Q: What does PBEsol give for HfNbCN [R3m]?
A: The average volume per atom is 11.3 Å³/atom.